Calculated properties

At the r2SCAN meta-GGA level, SnGeSi2O8 (Immm) shows a D_calc of 5.627 g/cm³, a mean NN distance of 1.821 Å, a cell parameter a of 5.736 Å, a length of lattice vector b of 6.135 Å, a c lattice constant of 6.298 Å and a mean bond length between the Sn site and its 6 nearest neighbours of 2.005 Å. At the DFT (PBE) level, CdGe2SiS5 (Cm) shows a D_calc of 3.954 g/cm³, a mean NN distance of 2.393 Å, a cell parameter a of 11.71 Å, a length of lattice vector b of 5.351 Å, a c lattice constant of 8.261 Å and an angle between the a and c axes of the conventional cell of 133.7 degrees. At the DFT (PBEsol) level, TaSbSe5 (I4mm) shows a D_calc of 3.703 g/cm³, a mean NN distance of 2.486 Å, a cell parameter a of 6.497 Å, a c lattice constant of 14.82 Å and a mean bond length between the Se site and its 2 nearest neighbours of 2.625 Å. At the r2SCAN meta-GGA level, CdMg4S3Se2 (R3m) shows a D_calc of 3.136 g/cm³, a mean NN distance of 2.487 Å, a cell parameter a of 4.115 Å, a c lattice constant of 50.24 Å and a mean bond length between the Mg site and its 4 nearest neighbours of 2.512 Å. At the rev-vdW-DF2 level, ordered GeS0.25Se0.75 (Cc) shows a D_calc of 5.098 g/cm³, a mean NN distance of 2.540 Å, a cell parameter a of 7.692 Å, a length of lattice vector b of 21.79 Å, a c lattice constant of 5.805 Å and an angle between the a and c axes of the conventional cell of 131.5 degrees. According to DFT (PBE), Y3AlN4 (R-3m) has a D_calc of 5.506 g/cm³, a mean NN distance of 2.343 Å, a cell parameter a of 3.358 Å, a c lattice constant of 32.41 Å and a mean bond length between the Al site and its 6 nearest neighbours of 2.236 Å. According to DFT (PBEsol), Sc3BiO6 (R-3) (R3 ordered phase, 12% dissimilar pairs) has a D_calc of 5.829 g/cm³, a mean NN distance of 2.086 Å, a cell parameter a of 5.492 Å and a c lattice constant of 28.78 Å. At the DFT (PBE) level, Zn2HfGeO6 (R3) shows a D_calc of 7.304 g/cm³, a mean NN distance of 1.958 Å, a cell parameter a of 5.198 Å, a c lattice constant of 13.93 Å and a mean bond length between the Hf site and its 6 nearest neighbours of 2.094 Å. According to DFT (PBEsol), AlP (aluminum phosphide) (P-6m2) has a D_calc of 2.923 g/cm³, a mean NN distance of 2.545 Å, a cell parameter a of 3.542 Å, a c lattice constant of 3.031 Å and a minimum distance from Al to any other atom of 2.545 Å. Experiment gives AlP (cubic, F-43m) a density of 2.4 g/cm³ (300 K). According to DFT (PBEsol), ordered Cd0.25Zn0.75Se (P-43m) (-0.8% (001) biaxial strain) has a D_calc of 5.486 g/cm³, a mean NN distance of 2.468 Å, a minimum first-shell distance around Cd of 2.599 Å, a longest center-to-vertex distance in the Cd coordination polyhedron of 2.599 Å and an ε_zz (z normal to the (001) plane) of 1.019 %. At the DFT (PBEsol) level, TiZr2O6 (I4/mmm) shows a D_calc of 5.847 g/cm³, a mean NN distance of 2.146 Å, a cell parameter a of 3.521 Å, a c lattice constant of 14.95 Å and a mean bond length between the Ti site and its 8 nearest neighbours of 2.123 Å. At the r2SCAN meta-GGA level, B2SbAs (P-4m2) shows a D_calc of 5.706 g/cm³, a mean NN distance of 2.149 Å, a cell parameter a of 3.549 Å, a c lattice constant of 5.043 Å and a mean bond length between the Sb site and its 4 nearest neighbours of 2.238 Å.